Simulation summary

Ti3Cu4Si6 (space group No. 139); r²SCAN; absorptive part of the interband relative permittivity at 3 eV: 17; absorptive part of the interband relative permittivity at 5 eV: 12
MgBi2 (space group No. 12); r2SCAN+rVV10; absorptive part of the interband relative permittivity at 0.5 eV: 42; absorptive part of the interband relative permittivity at 0.75 eV: 41; absorptive part of the interband relative permittivity at 1 eV: 42; absorptive part of the interband relative permittivity at 1.25 eV: 32; absorptive part of the interband relative permittivity at 1.5 eV: 28; absorptive part of the interband relative permittivity at 2 eV: 27
CaLaTe2 (space group No. 123); r2SCAN+rVV10; absorptive part of the interband relative permittivity at 0.5 eV: 0.69; absorptive part of the interband relative permittivity at 0.75 eV: 0.29; absorptive part of the interband relative permittivity at 1 eV: 0.30; absorptive part of the interband relative permittivity at 1.25 eV: 1.2; absorptive part of the interband relative permittivity at 1.5 eV: 2.2; absorptive part of the interband relative permittivity at 2 eV: 1.5
RuPd7 (space group Fm-3m); r²SCAN; absorptive part of the interband relative permittivity at 3 eV: 12; absorptive part of the interband relative permittivity at 5 eV: 4.8
HfTi2Ag (space group P4/mmm); r²SCAN; absorptive part of the interband relative permittivity at 0.5 eV: 81; absorptive part of the interband relative permittivity at 0.75 eV: 47; absorptive part of the interband relative permittivity at 1 eV: 36; absorptive part of the interband relative permittivity at 1.25 eV: 36; absorptive part of the interband relative permittivity at 1.5 eV: 40; absorptive part of the interband relative permittivity at 2 eV: 24
Ca2PdCuSb2 (space group P-6m2); r²SCAN; absorptive part of the interband relative permittivity at 3 eV: 10; absorptive part of the interband relative permittivity at 5 eV: 7.0
Rh2IrZn (space group No. 8); r²SCAN; absorptive part of the interband relative permittivity at 0.5 eV: 133; absorptive part of the interband relative permittivity at 0.75 eV: 91; absorptive part of the interband relative permittivity at 1 eV: 71; absorptive part of the interband relative permittivity at 1.25 eV: 58; absorptive part of the interband relative permittivity at 1.5 eV: 48; absorptive part of the interband relative permittivity at 2 eV: 28
ScZrFe4 (space group No. 216); r²SCAN; absorptive part of the interband relative permittivity at 3 eV: 14; absorptive part of the interband relative permittivity at 5 eV: 11
CuAu8Zn2 (space group No. 12); r²SCAN; absorptive part of the interband relative permittivity at 0.5 eV: 110; absorptive part of the interband relative permittivity at 0.75 eV: 40; absorptive part of the interband relative permittivity at 1 eV: 21; absorptive part of the interband relative permittivity at 1.25 eV: 12; absorptive part of the interband relative permittivity at 1.5 eV: 6.6; absorptive part of the interband relative permittivity at 2 eV: 4.1
Ti4Sn2N (space group No. 55); r²SCAN; absorptive part of the interband relative permittivity at 0.5 eV: 37; absorptive part of the interband relative permittivity at 0.75 eV: 25; absorptive part of the interband relative permittivity at 1 eV: 24; absorptive part of the interband relative permittivity at 1.25 eV: 24; absorptive part of the interband relative permittivity at 1.5 eV: 28; absorptive part of the interband relative permittivity at 2 eV: 19
Th3Ge2 (space group P4/mbm); r²SCAN; absorptive part of the interband relative permittivity at 0.5 eV: 69; absorptive part of the interband relative permittivity at 0.75 eV: 58; absorptive part of the interband relative permittivity at 1 eV: 39; absorptive part of the interband relative permittivity at 1.25 eV: 39; absorptive part of the interband relative permittivity at 1.5 eV: 36; absorptive part of the interband relative permittivity at 2 eV: 26
Mg5Ag6Ga (space group No. 71); r²SCAN; absorptive part of the interband relative permittivity at 3 eV: 6.8; absorptive part of the interband relative permittivity at 5 eV: 2.1
Y8SnBi3Te4 (space group No. 166); r2SCAN+rVV10; absorptive part of the interband relative permittivity at 0.5 eV: 0.98; absorptive part of the interband relative permittivity at 0.75 eV: 0.50; absorptive part of the interband relative permittivity at 1 eV: 1.5; absorptive part of the interband relative permittivity at 1.25 eV: 3.5; absorptive part of the interband relative permittivity at 1.5 eV: 5.1; absorptive part of the interband relative permittivity at 2 eV: 8.2
BaNi2In (space group Pmma); r²SCAN; absorptive part of the interband relative permittivity at 0.5 eV: 55; absorptive part of the interband relative permittivity at 0.75 eV: 43; absorptive part of the interband relative permittivity at 1 eV: 27; absorptive part of the interband relative permittivity at 1.25 eV: 20; absorptive part of the interband relative permittivity at 1.5 eV: 17; absorptive part of the interband relative permittivity at 2 eV: 14
BaPd3S4 (space group No. 223); r²SCAN; absorptive part of the interband relative permittivity at 3 eV: 8.2; absorptive part of the interband relative permittivity at 5 eV: 4.4
Zr2RuIn (space group No. 10); r²SCAN; absorptive part of the interband relative permittivity at 0.5 eV: 50; absorptive part of the interband relative permittivity at 0.75 eV: 31; absorptive part of the interband relative permittivity at 1 eV: 27; absorptive part of the interband relative permittivity at 1.25 eV: 31; absorptive part of the interband relative permittivity at 1.5 eV: 34; absorptive part of the interband relative permittivity at 2 eV: 27
Ni2Zn3 (space group No. 123); r²SCAN; absorptive part of the interband relative permittivity at 3 eV: 8.8; absorptive part of the interband relative permittivity at 5 eV: 7.5
ScRh4B4 (space group No. 137); r²SCAN; absorptive part of the interband relative permittivity at 0.5 eV: 46; absorptive part of the interband relative permittivity at 0.75 eV: 40; absorptive part of the interband relative permittivity at 1 eV: 25; absorptive part of the interband relative permittivity at 1.25 eV: 29; absorptive part of the interband relative permittivity at 1.5 eV: 26; absorptive part of the interband relative permittivity at 2 eV: 20
Ta3Mo8 (space group No. 12); r²SCAN; absorptive part of the interband relative permittivity at 0.5 eV: 52; absorptive part of the interband relative permittivity at 0.75 eV: 36; absorptive part of the interband relative permittivity at 1 eV: 38; absorptive part of the interband relative permittivity at 1.25 eV: 39; absorptive part of the interband relative permittivity at 1.5 eV: 34; absorptive part of the interband relative permittivity at 2 eV: 27
SrMg4Ga2 (space group No. 65); r²SCAN; absorptive part of the interband relative permittivity at 3 eV: 11; absorptive part of the interband relative permittivity at 5 eV: 2.3
YbSiO3 (space group No. 221); r²SCAN; absorptive part of the interband relative permittivity at 3 eV: 1.3; absorptive part of the interband relative permittivity at 5 eV: 1.1
Au6Ge2Bi (space group No. 12); r²SCAN; absorptive part of the interband relative permittivity at 3 eV: 8.2; absorptive part of the interband relative permittivity at 5 eV: 5.3
ordered Ga0.2Al0.8 (space group No. 139); r²SCAN; absorptive part of the interband relative permittivity at 0.5 eV: 213; absorptive part of the interband relative permittivity at 0.75 eV: 68; absorptive part of the interband relative permittivity at 1 eV: 32; absorptive part of the interband relative permittivity at 1.25 eV: 22; absorptive part of the interband relative permittivity at 1.5 eV: 43; absorptive part of the interband relative permittivity at 2 eV: 29
MgZrAu4 (space group No. 65); r²SCAN; absorptive part of the interband relative permittivity at 0.5 eV: 36; absorptive part of the interband relative permittivity at 0.75 eV: 24; absorptive part of the interband relative permittivity at 1 eV: 12; absorptive part of the interband relative permittivity at 1.25 eV: 12; absorptive part of the interband relative permittivity at 1.5 eV: 13; absorptive part of the interband relative permittivity at 2 eV: 16